At the r2SCAN meta-GGA level, an O atom (bonded to 1 In, 1 Ga and 1 Zn; 2.68 Å from the defect) at an O vacancy holding two H (charge +2; as one H on metal and a hydroxyl; the missing O was bonded to 2 Ga and 2 Zn; nearest metals Ga at 1.8 Å, Ga at 1.9 Å, Zn at 2.6 Å, Zn at 3.4 Å and Zn at 3.6 Å) in amorphous InGaZnO4 with a low mass density of 5.24 g cm⁻³ (remark: such values missed their lab check; a learned potential made the glass; includes a lasting rearrangement of the glass) shows a ¹⁷O quadrupole coupling constant (C_Q) of 5.61 MHz and an EFG tensor asymmetry of 0.68.